DFT results

The reaction [O]* + Mo(CO)6 → [O]Mo(CO)5* + CO at a full inhibitor layer of butanoic acid (bound by nPrCOOH → C4H7O* + O* + ½ H2; 3.9 per nm²) on bare (110) face of molybdenum (1.54 nm² surface unit cell) was studied in r2SCAN+rVV10 (remark: not checked against measurements), where its reaction energy (from the separated reactants to the adsorbed products) equals 0.60 eV.
The reaction O-[C3H9Si]* + Ru(EtCp)2 → O-Ru(EtCp)* + [C3H9Si]EtCp (Ru(EtCp)2 = bis(ethylcyclopentadienyl)ruthenium) at a full inhibitor layer of hexamethyldisilazane (bound by SiMe3(NHSiMe3) + H* → SiC3H9* + SiC3H11N; 2.8 per nm²), less one molecule per cell, on amorphous SiO2 with 4.1 OH per 100 Å² of surface (1.45 nm² surface unit cell) was studied in r2SCAN+rVV10 (remark: not checked against measurements; one patch of a glass that a learned potential made; the separated products may be too high; the slab has a lower form), where its reaction energy (from the separated reactants to the separated products) equals 3.53 eV.
CH2CHC* dissociation to CHCHC* + H* at the (0001) surface of cobalt was studied in rev-vdW-DF2 (remark: not checked against measurements), where its reaction energy (each species adsorbed separately) equals -0.05 eV.
Within r2SCAN+rVV10, the reaction [C4H3S]* + MoO2Cl2 → Cl* + [C4H3S]MoO2Cl* at a full inhibitor layer of thiophene (bound by thiophene → C4H3S* + ½ H2; 3.9 per nm²) on pristine (100) surface of TiN (1.78 nm² surface unit cell) (remark: not checked against measurements; its electronic state is in doubt; other bonds change too) is found to have a reaction energy (from the separated reactants to the adsorbed products) of -2.37 eV.
Within r2SCAN+rVV10//rev-vdW-DF2, the hydrogenation of hfac* by N2H4* to hfacH* and NH2NH* on Ru(0001) (Hhfac: hexafluoroacetylacetone (enol), hfac: hexafluoroacetylacetonate) (remark: not checked against measurements) is found to have a reaction energy (each species adsorbed separately) of -0.26 eV.
the reaction Mo((CH3)3CN)2(N(CH3)2)N* + H* → Mo((CH3)3CN)2N* + HN(CH3)2* on Mo/N-terminated β-Mo2N(001) was studied in r2SCAN+rVV10//rev-vdW-DF2 (remark: this method puts whole depositions too far uphill; the program warned about an electronic state), where its reaction energy (each species adsorbed separately) equals 0.51 eV.
CH2NH(a) → CHNH(a) + H(a) on RhAl(110)-Al/Rh was studied in r2SCAN+rVV10//rev-vdW-DF2 (remark: not checked against measurements), where its reaction energy (each species adsorbed separately) equals -0.38 eV.
the reaction Ni(iPr-dad)2* → Ni(iPr-dad)* + iPr-dad* on Al/Ni-terminated NiAl(110) (iPr-dad: 1,4-diisopropyl-1,4-diazabutadiene) was studied in optB88-vdW//rev-vdW-DF2 (remark: this method puts whole depositions too far uphill), where its reaction energy (each species adsorbed separately) equals -1.50 eV.
the dissociation of adsorbed Ta(CH3NCH2) into adsorbed Ta and adsorbed CH3NCH2 on the Si-terminated TaSi2(10-12) surface was studied in r2SCAN+rVV10//rev-vdW-DF2 (remark: this method puts whole depositions too far uphill), where its reaction energy (each species adsorbed separately) equals 0.78 eV.
Within r2SCAN+rVV10//rev-vdW-DF2, the reaction CNH* → NH* + C* on Mo/Si-terminated tetragonal MoSi2(110) (remark: not checked against measurements) is found to have a reaction energy (each species adsorbed separately) of -1.32 eV.
The reaction Cl* + H* → HCl(g) (recombinative desorption) at the two atoms of one dimer (Ge-Cl and Ge-H) on hydrogen-covered Si0.75Ge0.25 (001) surface with 2×1 periodicity, apart from the reaction site, with in-plane lattice constrained to silicon (ε = −1.0%) (surface cell area 2.36 nm²) was studied in RPBE//r2SCAN+rVV10 (remark: not checked against measurements; one random arrangement of the alloy), where its reaction energy (to the separated products) equals 1.52 eV, its reaction energy (to the adsorbed products, before desorption) equals 1.53 eV and its desorption energy of the gaseous product equals -0.01 eV.
the dissociation of SiI2N(C(CH3)(NCH(CH3)2))(CH(CH3)2)* into SiIN(C(CH3)(NCH(CH3)2))(CH(CH3)2)* and I* on Ni/Si-terminated NiSi(111) was studied in rev-vdW-DF2 (remark: not checked against measurements; the surface itself rearranges), where its reaction energy (each species adsorbed separately) equals -0.66 eV.